Simulation summary

r2SCAN+rVV10 run on ZrO₂ in space group Pca2₁ (No. 29), film orientation (001), biaxial strain ε = -2% finished: effective coordination number of zirconium = 6.8, mean Zr bond length = 2.131 Å, effective coordination number of oxygen = 3.4, mean O bond length = 2.129 Å